Simulation summary

O-centered Al₂O dangling bond near the monolayer MoS2–amorphous Al2O3 interface after H addition, at a depth of 1.3 Å in amorphous Al2O3 from interface 1 | HSE06+D3(BJ) (remark: one site in one model; shallow levels aren't counted; a lower structure may be missing) | q (stable for all E_F in the 1L-MoS2 gap): 0.00 e